Ni(CO)$_4$ adsorbed on (110)-oriented, Al/Ni-terminated NiAl after prior adsorption of 2.1 CH$_3$CH(CH$_2$)CH$_3$ per nm², 0.94 nm² cell; r²SCAN+rVV10//rev-vdW-DF2 (remark: the same calculation in rev-vdW-DF2 missed its lab check on clean surfaces; an adsorbed state may be short-lived); adsorption energy ΔE$_{ads}$ (exothermic negative): -2.11 eV; adsorption energy difference from the bare surface (positive if weaker): 0.01 eV
NH$_3$(ads) on CH$_2$CHCH$_2$-precovered Ir(111) with a CH$_2$CHCH$_2$ areal density of 2.9 × 10^14 cm⁻², 1.03 nm² cell; RPBE//rev-vdW-DF2 (remark: the same calculation in rev-vdW-DF2 missed its lab check on clean surfaces); adsorption energy ΔE$_{ads}$ (exothermic negative): 0.20 eV; adsorption energy difference from the bare surface (positive if weaker): 0.93 eV
SiH$_2$I$_2$ adsorbed on (111)-oriented, Ni/Si-terminated NiSi after prior adsorption of 8.6 CO per nm², 1.16 nm² cell; r²SCAN+rVV10//rev-vdW-DF2 (remark: the same calculation in rev-vdW-DF2 missed its lab check on clean surfaces; the surface itself rearranges; it may split as it lands); adsorption energy ΔE$_{ads}$ (exothermic negative): -0.48 eV
RhF6 adsorbed on Al/Rh-terminated RhAl(110) precovered with 9.9 F per nm², 1.01 nm² cell; RPBE//rev-vdW-DF2 (remark: the same calculation in rev-vdW-DF2 missed its lab check on clean surfaces; the surface itself rearranges; the layer rearranges into a lower form than its reference; an adsorbed state may be short-lived; it may split as it lands; the layer has a lower arrangement that the search missed; the search may have missed a lower arrangement of the layer; may include a further rebuilding of the surface); adsorption energy ΔE$_{ads}$ (exothermic negative): -4.94 eV
W(CH3)6 adsorbed on Si-terminated tetragonal WSi2(112) precovered with 18.5 W per nm², 1.24 nm² cell; rev-vdW-DF2 (remark: this method missed its lab check on clean surfaces; an adsorbed state may be short-lived; it may split as it lands; the layer is metastable); adsorption energy ΔE$_{ads}$ (exothermic negative): -4.36 eV
H2 adsorbed on Al-terminated Al3Ta(110) precovered with 6.5 I per nm², 1.4 nm² cell; rev-vdW-DF2 (remark: this method missed its lab check on clean surfaces; the layer has a lower arrangement that the search missed); adsorption energy ΔE$_{ads}$ (exothermic negative): -0.05 eV; adsorption energy difference from the bare surface (positive if weaker): 0.01 eV
HCOOH(ads) on CH$_2$CHCH$_2$-precovered Mo(321) with a CH$_2$CHCH$_2$ areal density of 2.7 × 10^14 cm⁻², 1.11 nm² cell; optB88-vdW//rev-vdW-DF2 (remark: the same calculation in rev-vdW-DF2 missed its lab check on clean surfaces); adsorption energy ΔE$_{ads}$ (exothermic negative): -1.67 eV; adsorption energy difference from the bare surface (positive if weaker): 0.09 eV
β-Si$_3$N$_4$(10$\bar{1}$0) surface bearing 4.5 NH$_2$ and 4.5 NH per nm², with adsorbed O$_2$, coverage 0.76 per nm², intact; RPBE-D3//r²SCAN+rVV10 (remark: not checked against measurements; at best metastable, as a reacted form is lower in r2SCAN+rVV10); adsorbate binding energy E$_b$ (more negative = stronger binding): -0.15 eV